DFT results

When Ag₂CdGeTeSe₃ (010) (#8) is calculated with RPBE (remark: on (010), next to Cd and Se), the barrier to splitting gaseous H2 in RPBE is 1.20 eV and the transition-state energy for splitting H2 in RPBE is 1.20 eV.
When YPd₅Te (001) (#123) is calculated with RPBE (remark: on (001), next to Pd), the barrier to splitting gaseous H2 in RPBE is 0.67 eV, the transition-state energy for splitting H2 in RPBE is 0.67 eV and the energy of H2's fragments side by side in RPBE is 0.39 eV.
We ran RPBE on TaMoN (001) (#129) (remark: on (001), next to N and Ta) and found that its barrier to splitting gaseous H2 in RPBE is 0.80 eV, its transition-state energy for splitting H2 in RPBE is 0.80 eV and its energy of H2's fragments side by side in RPBE is 0.66 eV.
We ran RPBE on L12 FePd₃ (111) (remark: on (111), next to Pd) and found that its barrier to splitting gaseous H2 in RPBE is 0.31 eV, its transition-state energy for splitting H2 in RPBE is 0.31 eV and its energy of H2's fragments side by side in RPBE is -0.52 eV.
When TiAl₂Si (112) (#139) is calculated with RPBE (remark: on (112), next to Si and Ti), the barrier to splitting gaseous H2 in RPBE is 0.45 eV, the barrier to splitting adsorbed H2 in RPBE is 0.60 eV and the transition-state energy for splitting H2 in RPBE is 0.45 eV.
We ran RPBE on Mo₃Pd₁₃ (111) (#38) (remark: on the MoPd3 side of (111), nearest to Mo) and found that its barrier to splitting gaseous H2 in RPBE is 0.03 eV.
When NbCuSi₂ (001) (#129) is calculated with RPBE (remark: on the Cu side of (001), next to Cu), the barrier to splitting gaseous H2 in RPBE is 0.645 eV, the transition-state energy for splitting H2 in RPBE is 0.64 eV and the energy of H2's fragments side by side in RPBE is 0.07 eV.
We ran RPBE on Cu₄Sn (121) (#87) (remark: on (121), next to Cu) and found that its barrier to splitting gaseous H2 in RPBE is 0.705 eV, its transition-state energy for splitting H2 in RPBE is 0.71 eV and its energy of H2's fragments side by side in RPBE is -0.24 eV.
When Pt₂Al₃ (011̄1) (#164) is calculated with RPBE (remark: on (01−11), next to Pt), the barrier to splitting gaseous H2 in RPBE is 0.54 eV, the transition-state energy for splitting H2 in RPBE is 0.54 eV and the energy of H2's fragments side by side in RPBE is 0.24 eV.
When Mn₅Ge₃ (0001) (#193) is calculated with RPBE (remark: on (0001), next to Mn), the barrier to splitting gaseous H2 in RPBE is 0.052 eV, the barrier to splitting adsorbed H2 in RPBE is 0.32 eV, the transition-state energy for splitting H2 in RPBE is 0.05 eV and the energy of H2's fragments side by side in RPBE is -0.05 eV.
We ran RPBE on the (010) surface of Cu2CdGeTeSe3 (Cm) (remark: on (010), next to Cu) and found that its barrier to splitting gaseous H2 in RPBE is 1.011 eV and its transition-state energy for splitting H2 in RPBE is 1.01 eV.
We ran RPBE on the (12-31) surface of Sc2Ni12P7 (P-6) (remark: on the Ni2P3 side of (12−31), nearest to Ni) and found that its barrier to splitting gaseous H2 in RPBE is 0.17 eV.
We ran RPBE on ZrGeSi (021) (#63) (remark: on (021), next to Si and Zr) and found that its barrier to splitting gaseous H2 in RPBE is 0.58 eV and its transition-state energy for splitting H2 in RPBE is 0.58 eV.
We ran RPBE on K₃Tl₃Bi₂ (010) (#63) (remark: on (010), next to Bi, K and Tl) and found that its barrier to splitting gaseous H2 in RPBE is 1.169 eV, its transition-state energy for splitting H2 in RPBE is 1.17 eV and its energy of H2's fragments side by side in RPBE is 1.16 eV.
We ran RPBE on Ti₃CSb (010) (#63) (remark: on the first side of (010), next to Ti) and found that its barrier to splitting gaseous H2 in RPBE is 0.026 eV, its barrier to splitting adsorbed H2 in RPBE is 0.17 eV, its transition-state energy for splitting H2 in RPBE is 0.03 eV and its energy of H2's fragments side by side in RPBE is -1.09 eV.
When ZrCuGe (210) (#62) is calculated with RPBE (remark: on (210), next to Cu and Zr), the barrier to splitting gaseous H2 in RPBE is 0.278 eV, the barrier to splitting adsorbed H2 in RPBE is 0.47 eV, the transition-state energy for splitting H2 in RPBE is 0.28 eV and the energy of H2's fragments side by side in RPBE is -0.54 eV.
We ran RPBE on Ni₆CuAl (112) (#123) (remark: on (112), nearest to Ni) and found that its barrier to splitting gaseous H2 in RPBE is 0.12 eV.
We ran RPBE on ZrAl₄C₄ (0001) (#164) (remark: on the second side of (0001), next to Al and C) and found that its barrier to splitting gaseous H2 in RPBE is 0.975 eV, its transition-state energy for splitting H2 in RPBE is 0.98 eV and its energy of H2's fragments side by side in RPBE is 0.48 eV.
When ErMn₂Ge₂ (103) (#139) is calculated with RPBE (remark: on (103), next to Er and Mn), the barrier to splitting gaseous H2 in RPBE is 1.07 eV and the transition-state energy for splitting H2 in RPBE is 1.07 eV.
We ran RPBE on Dy₃Hg₅Tl (101̄0) (#193) (remark: on the DyHg2 side of (10−10), next to Dy) and found that its barrier to splitting gaseous H2 in RPBE is 0.308 eV and its transition-state energy for splitting H2 in RPBE is 0.31 eV.
When PtSnSi (0001) (#166) is calculated with RPBE (remark: on (0001), nearest to Pt and Sn), the barrier to splitting gaseous H2 in RPBE is 1.18 eV, the transition-state energy for splitting H2 in RPBE is 1.18 eV and the energy of H2's fragments side by side in RPBE is 0.91 eV.
We ran RPBE on ScNi₄P₃ (102) (#123) (remark: on (102), next to Ni) and found that its barrier to splitting gaseous H2 in RPBE is 0.62 eV and its transition-state energy for splitting H2 in RPBE is 0.62 eV.
When Pd₆Ag₃Sb (311) (#12) is calculated with RPBE (remark: on (311), next to Pd), the barrier to splitting gaseous H2 in RPBE is 0.09 eV, the transition-state energy for splitting H2 in RPBE is 0.09 eV and the energy of H2's fragments side by side in RPBE is -0.52 eV.
We ran RPBE on GaSnO₂ (011̄2) (#166) (remark: on (01−12), next to Ga and O) and found that its barrier to splitting gaseous H2 in RPBE is 0.948 eV and its transition-state energy for splitting H2 in RPBE is 0.95 eV.